## amorphous SiO2 surface bearing 4.1 OH groups per nm², reaction O-[C4H12NSi]* + Hf(MeCp)2Me(OMe) → O-Hf(MeCp)2(OMe)* + [C4H12NSi]Me (Hf(MeCp)2Me(OMe) = methoxo(methyl)bis(methylcyclopentadienyl)hafnium) at a full inhibitor layer of bis(dimethylamino)dimethylsilane (bound by SiMe2(NMe2)2 + H* → SiC4H12N* + C2H7N; 2.1 per nm²), 1.45 nm² periodic slab model
r2SCAN+rVV10 results
remark: an unconfirmed saddle; one patch of a glass that a learned potential made; the slab has a lower form
Bader atomic charge of the O atom taking part in the reaction, at the transition state: -1.68 e
Bader atomic charge of the Si atom taking part in the reaction, at the transition state: 3.01 e
Bader atomic charge of the Hf atom taking part in the reaction, at the transition state: 2.28 e
Bader atomic charge of the C atom taking part in the reaction, at the transition state: -0.67 e

## (001)Si/SiO2 structure, added Cl atom (bonded to 1 Si at 2.06 Å; 0.8 Å into the amorphous SiO2 from the interface) at a Si dangling bond (backed by three Si, a model of the Pb1 centre) with added Cl (charge 0; at the interface) in a stack
HSE06 ΔSCF results
remark: atoms' shifts narrowly missed their lab check; one small model of the interface
B.E. of the Cl 2p3/2 photoelectron line w.r.t. Ev of Si, after calibration to one measured line: 198.40 eV

## otherwise H-covered 4H-SiC(0001), reaction SiHCl3(g) → SiCl3* + H* (dissociative adsorption) at two neighbouring top atoms (bare Si and bare Si), 0.98 nm² cell
HSE06-D3(BJ)//r2SCAN+rVV10 results
remark: r2SCAN+rVV10 missed its lab check on barriers; a barrierless path may exist; a spin crossing wasn't calculated; its electronic state is in doubt
activation energy with respect to the adsorbed reactant: 0.03 eV
transition state energy with respect to the isolated reactants: -0.46 eV
activation energy for the back reaction: 2.68 eV
overall energy barrier (largest rise from any state to a later one): 0.03 eV

## Si-substituted GaAs (F-43m, 1.56% Si occupancy on the As site, 3.4×10²⁰ cm⁻³), periodic charge-neutral doping, pristine r2SCAN lattice constants, SOC not included
DFT-r2SCAN results
remark: not checked against measurements
change in VBM energy due to doping, with the host atom cores as reference: 0.062 eV
remaining spectral weight at the top of the valence band: 95 %
VBM weight on Si: 2.5 %
CBM shift upon doping, with host-core alignment: 0.044 eV
Bloch spectral weight of the CB edge: 98 %
Si character at the bottom of the conduction band: 0.3 %

## β-Mo2N(001) surface reaction Mo(NH2)F4(ad) + H(ad) → Mo(NH2)F3(ad) + HF(ad) (Mo/N termination)
RPBE//rev-vdW-DF2 results
remark: the barrier may be too low, as DFT didn't follow the whole path
E_act vs. separately adsorbed reactants: 2.03 eV

## bare (0001) face of ruthenium, reaction [C4H9N]H* + Ru(EtCp)2 → [C4H9N]Ru(EtCp)* + EtCpH (Ru(EtCp)2 = bis(ethylcyclopentadienyl)ruthenium) at a full inhibitor layer of butylamine (bound by BuNH2 → C4H10N* + ½ H2; 2.5 per nm²), 1.57 nm² periodic slab model
r2SCAN+rVV10 results
remark: not checked against measurements; the separated products may be too high
E(separated products) − E(separated reactants): 2.42 eV

## a stack of Al2O3 on Al0.25Ga0.75N(0001), interface 2, the N face, (000-1), of Al0.25Ga0.75N against Al2O3
HISS results
remark: one small model of the interface; the same calculation in HSE06 missed its lab check
valence band discontinuity, Ev(Al0.25Ga0.75N) − Ev(amorphous Al2O3): 1.26 eV
conduction band minimum of amorphous Al2O3 relative to the Al0.25Ga0.75N conduction band minimum: 0.65 eV

## amorphous WO3, OH coverage 4.1 nm⁻² (native WOx model), reaction O-H* + Ru(tmm)(CO)3 → O-Ru(CO)3(tmm·H)* (Ru(tmm)(CO)3 = tricarbonyl(trimethylenemethane)ruthenium) at a full inhibitor layer of trimethoxy(propyl)silane (bound by Si(nPr)(OMe)3 + H* → SiC5H13O2* + CH4O; 2.0 per nm²), less one molecule per cell,, 1.46 nm² slab cell, gas phase at 10 Pa
transition-state theory on r2SCAN+rVV10 results
remark: not checked against measurements; an unconfirmed saddle; one patch of a glass that a learned potential made; the product can fall back, so it assumes a further step that takes 1 s; with estimated vibrations
log10 of the net rate per site in s⁻¹ at 150 °C, for this reaction in the absence of competing ones: -7.8
log10 of the net rate per site in s⁻¹ at 250 °C, for this reaction in the absence of competing ones: -9.0
log10 of the net rate per site in s⁻¹ at 350 °C, for this reaction in the absence of competing ones: -9.8

## MoSi2 (space group I4/mmm), isolated 2.96 nm thick (101) slab, atomic layers: 30, termination: Si on Mo (both faces), unrelaxed first interlayer spacing: 0.99 Å, temperature: 300 K, current direction: [010]
PBEsol on rescaled r2SCAN geometries results
remark: not checked against measurements
width-normalised Sharvin conductance GSh/W: 10.3 G₀/nm
specific ballistic conductance Gb/A: 0.269 ×10¹⁵ S/m²
ratio of ballistic conductance per cross-sectional area to that of the bulk: 2.29
fraction of bulk conductivity at the same constant scattering time: 1.58

## otherwise H-covered Si(110), reaction B(CH3)3(g) → B(CH3)2* + CH3* (dissociative adsorption) at two bonded surface atoms (bare Si and bare Si), 1.25 nm² cell
HSE06-D3(BJ)//r2SCAN+rVV10 results
remark: not checked against measurements
adsorption energy before reaction (negative if bound): -0.43 eV
E_rxn (product vs. separated reactants): -2.05 eV

## amorphous In-Ga-Zn oxide (In:Ga:Zn = 10:1:1), O atom (neighbours In at 2.01 Å (which has 6 O), In at 2.05 Å (6 O), In at 2.22 Å (5 O)), defect-free, quenched sample 4, 1 eV broadening, energy scale calibrated to ZnO's measured peak
LAK with a full core hole on r2SCAN geometries results
remark: not checked against measurements; a learned potential made the glass
O K-edge XAS cross section at the maximum of the sole peak: 0.99 Mb

## 4-atom Co cluster on the bare RuO2(110) surface, most stable structure located, not reacted with the substrate
r2SCAN+rVV10 results
remark: this method missed its lab check; the slab's magnetism may be an artefact
binding energy per atom relative to isolated adatoms (positive = bound): 0.44 eV
binding energy per atom relative to free atoms (positive = bound): 4.10 eV

## CuOCp adsorbed on Cu(111)
r2SCAN+rVV10//rev-vdW-DF2 results
remark: the same calculation in rev-vdW-DF2 missed its lab check
formation energy w.r.t. Cu(s) + CH4(g) + H2O(g) + H2(g): 6.82 eV

## Au (space group Fm-3m), Ru on Au's site at the coherent twin boundary on (111)
DFT-r2SCAN results
Bader charge on Ru at the site closest to the fault plane: 0.45 e
distance between ruthenium and its closest atom, for Ru on the site nearest the fault plane: 2.879 Å
QTAIM charge of Ru at a site remote from the fault: 0.46 e
nearest-neighbor distance of Ru far from the fault: 2.88 Å
relaxation volume far from the fault: -2.6 Å³

## Al(SiCl3)Cl2 → AlCl2 + SiCl3 (gas phase)
CCSD(T)//ωB97X-D3(BJ) results
remark: not checked against measurements
bond dissociation energy D_0: 3.06 eV

## Ir(111)-(2×2) with 0.25 ML of O in fcc sites, surface Ir atom (bonded to O and 9 Ir, and to In of the adsorbate; 1.2 Å below the adsorbate-free surface's top heavy atom; one of 3 alike) beside intact adsorbed InMe3, areal coverage of 0.98 per square nanometer
r2SCAN+rVV10 results
remark: at best metastable, as a reacted form is lower
length of the Ir–O bond: 2.04 Å
Ir-Ir bond length (min): 2.59 Å
longest Ir–Ir bond: 2.84 Å
d(Ir–In_ads): 3.17 Å